With r²SCAN+rVV10 with HSE06 band edges, we obtain for Fm-3m BaO(100) on Pnma SrHfO3(010) a valence offset (film less substrate) of 0.50 eV and a conduction offset (film less substrate) of -2.02 eV.
With r²SCAN+rVV10, we obtain for Zr(10$\bar{1}$1) (P6$_{3}$/mmc)/NaN$_{3}$(01$\bar{1}$2) (R$\bar{3}$m) (remark: this method failed a lab check: work of separation) a work of separation of 3.01 J/m².
Calculations on the BaTiO$_{3}$/KTaO$_{3}$ heterojunction, strained to Sr$_{0.5}$Pb$_{0.5}$Zr$_{0.25}$Sn$_{0.75}$O$_{3}$ (001) with a dielectric-dependent hybrid with spin–orbit coupling (remark: this method failed a lab check: barrier for electrons) yield an electron barrier from the first layer into the second of 0.240 eV.
Calculations on amorphous SrO/GaN with r²SCAN with hybrid band edges (remark: a learned potential made the glass; this method failed a lab check: barrier for electrons) yield an electron barrier of 0.857 eV.
With r²SCAN+rVV10 with HSE06 band edges, we obtain for the AgAlTe$_{2}$(110) (I$\bar{4}$2d)/SiC(110) (F$\bar{4}$3m) heterojunction a valence offset (film less substrate) of 0.85 eV and a conduction offset (film less substrate) of 0.59 eV.
Calculations on Hf$_{5}$Sn$_{3}$ in contact with AlN(0001) with r2SCAN yield an interface energy of 1.66 J/m².
With a dielectric-dependent hybrid with spin–orbit coupling, we obtain for the PbZrO$_{3}$/PbZr$_{0.25}$Sn$_{0.75}$O$_{3}$ heterojunction, strained to PrScO$_{3}$ (001) a hole barrier from the first layer into the second of 0.386 eV, a calculated first layer's gap of 3.365 eV and a calculated second layer's gap of 3.399 eV.
With r²SCAN+rVV10, we obtain for Cr(110) in contact with TiO2-terminated cubic perovskite-structured SrTiO$_{3}$(001) a spacing of 1.47 Å.
With r2SCAN, we obtain for amorphous Y$_{2}$O$_{3}$/GaP (remark: a learned potential made the glass; this method failed its lab check) an insulator density of 4.997 g/cm³ and an insulator's optical permittivity of 3.810.
With r2SCAN, we obtain for crystalline HfMoC2 on amorphous ZrO2 with 7 O/nm² between them (remark: a learned potential made the glass) a work function of the parted electrode of 5.415 eV.
Calculations on CuS$_{2}$(100) (Pa$\bar{3}$)/RbAlF$_{4}$(001) (P4/mbm) with r²SCAN+rVV10 (remark: this method failed a lab check: work of separation) yield a work of separation of 0.14 J/m².
With r2SCAN, we obtain for ScSi in contact with Si(001), with In segregation an interface energy of 1.09 J/m².
Calculations on WS2 on Mo0.25W0.75Te2 with HSE06 with r²SCAN's spin-orbit shift yield a calculated lower sheet's gap of 1.223 eV and a calculated upper sheet's gap of 2.044 eV.
With r²SCAN+rVV10, we obtain for F-43m InAs(110) on Pnma CaH2(001) a work of separation of 0.86 J/m², a shortest distance across of 1.93 Å and an interface dipole of 1.86 eV.
Calculations on NiSi in contact with Si(110), with Cl segregation with r²SCAN with HSE06 band edges (remark: this method failed its lab check) yield an electron barrier of 0.33 eV and a hole barrier of 0.79 eV.
Calculations on Sc in contact with Ge(110) with r²SCAN with HSE06 band edges yield an electron barrier of 0.47 eV and a hole barrier of 0.18 eV.
With r²SCAN+rVV10 with dielectric-dependent hybrid r²SCAN band edges, we obtain for the AgInTe$_{2}$(110) (I$\bar{4}$2d)/CdZnTe$_{2}$(112) (P$\bar{4}$m2) [zincblende (110)] heterojunction, fit 2 (remark: not checked against measurements) a valence offset (film less substrate) of 0.28 eV and a conduction offset (film less substrate) of -0.61 eV.
Calculations on a Cr$_{2}$AlC(0001) (P6$_{3}$/mmc) contact on SrTa$_{2}$O$_{6}$(101) (Pnma) with r²SCAN+rVV10 with HSE06 band edges (remark: this method failed a lab check: a barrier's change between two metals on one substrate) yield an electron barrier of 0.72 eV and a hole barrier of 4.08 eV.
Calculations on Bi$_{2}$GeTe$_{4}$(0001) (R$\bar{3}$m)/HfZrO$_{4}$(001) (P$\bar{1}$) [baddeleyite (001)] with r²SCAN+rVV10 yield a work of separation of 0.36 J/m², a shortest distance across of 2.99 Å and an interface dipole of -0.34 eV.
Calculations on the GaP/In$_{0.0625}$Ga$_{0.9375}$As$_{0.25}$P$_{0.75}$ heterojunction, strained to GaP (110) with HSE06 with spin–orbit coupling yield an electron barrier from the first layer into the second of -0.114 eV, a hole barrier from the first layer into the second of -0.279 eV, a calculated first layer's gap of 2.218 eV and a calculated second layer's gap of 1.826 eV.
Calculations on the MgTiO$_{3}$(0001) (R$\bar{3}$)/Fe$_{2}$O$_{3}$(0001) (R$\bar{3}$c) heterojunction with r²SCAN+rVV10 with HSE06 band edges yield a valence offset (film less substrate) of -1.46 eV and a conduction offset (film less substrate) of 0.36 eV.
With r2SCAN, we obtain for carbon replacing germanium at the interface between NiGe(101) and Ge(111) (1.79×10¹⁴/cm²) (remark: another sort of site lies lower; a lone dopant may differ; an idealized interface; this method failed its lab check) an energy relative to the main interface site (as an interstitial, in the interface) of -0.31 eV and an energy relative to the main interface site (in place of Ge, in the interior of NiGe) of 0.69 eV.
Calculations on largely disordered NbPb on amorphous ZrO2 with 4.5 O/nm² between them with r2SCAN (remark: a learned potential made the glass) yield a work function of the parted electrode of 4.485 eV.
With r2SCAN, we obtain for amorphous Hf0.7Y0.3O1.13N0.48 on monolayer WSe2 (remark: a learned potential made the glass; this method failed its lab check) an insulator density of 8.188 g/cm³ and an insulator's optical permittivity of 4.922.
Calculations on CrO$_{2}$(101) (P4$_{2}$/mnm)/SrAu$_{2}$O$_{4}$(110) (I4$_{1}$/a) with r²SCAN+rVV10 (remark: this method failed a lab check: work of separation) yield a work of separation of 1.91 J/m².
Calculations on amorphous Mg$_{0.6}$Al$_{0.4}$O$_{0.87}$N$_{0.22}$/4H-SiC with dielectric-dependent PBE0 (remark: a learned potential made the glass) yield a calculated insulator gap of 4.898 eV.
Calculations on a Nb$_{5}$B$_{6}$(010) (Cmmm) contact on MgGeP$_{2}$(110) (I$\bar{4}$2d) with r²SCAN+rVV10 with HSE06 band edges (remark: this method failed a lab check: a barrier's change between two metals on one substrate) yield an electron barrier of 0.92 eV and a hole barrier of 1.16 eV.
With HSE06 with spin–orbit coupling, we obtain for AlAs0.0625P0.75Sb0.1875/In0.125Al0.875As0.25P0.75 on GaAs(110) an electron barrier from the first layer into the second of 0.118 eV, a hole barrier from the first layer into the second of 0.328 eV, a calculated first layer's gap of 1.596 eV and a calculated second layer's gap of 2.042 eV.
Calculations on the TaON(100) (P2$_{1}$/c)/SrO(100) (Fm$\bar{3}$m) heterojunction with r²SCAN+rVV10 with HSE06 band edges yield a valence offset (film less substrate) of 0.72 eV and a conduction offset (film less substrate) of -0.98 eV.
Calculations on Pm-3m TiTc(100) on Pm-3m Mg3NF3(100) with r²SCAN+rVV10 yield a shortest distance across of 2.13 Å and an interface dipole of 2.01 eV.
Calculations on Nb$_{3}$B$_{4}$(001) (Immm)/CsBr(110) (Pm$\bar{3}$m) with r²SCAN+rVV10 yield a shortest distance across of 2.91 Å and an interface dipole of 2.83 eV.
With r²SCAN+rVV10 with HSE06 band edges, we obtain for the B$_{4}$C(010) (Cm)/Ca$_{2}$AsI(10$\bar{1}$4) (R$\bar{3}$m) heterojunction a valence offset (film less substrate) of -0.74 eV and a conduction offset (film less substrate) of 0.94 eV.